DFT results

Compound & System & Functional & Remark & Isotropic ¹⁷O hyperfine constant a$_{iso}$ [MHz] & Principal value of A(¹⁷O) with the smallest magnitude [MHz] & Principal value of A(¹⁷O) with the second-largest magnitude [MHz] & ¹⁷O hyperfine principal value (largest in magnitude) [MHz] \\
\hline
amorphous InGaZnO4 of low density (5.53 g/cm³) & O atom (neighbours Zn at 1.87 Å (which has 4 O), In at 2.03 Å (4 O), In at 2.09 Å (4 O); 2.02 Å from the defect) at an O vacancy holding one H (charge 0; as H on metal; the missing O was bonded to 3 In and 1 Zn; nearest metals In at 1.8 Å, Zn at 2.2 Å, In at 2.5 Å, In at 2.7 Å and In at 2.8 Å) & HSE06 on r2SCAN geometries & not checked against measurements; a learned potential made the glass; it may ionize in a larger cell; this form is never the stable one in HSE06 & -32.8 & -22.0 & -22.3 & -53.9 \\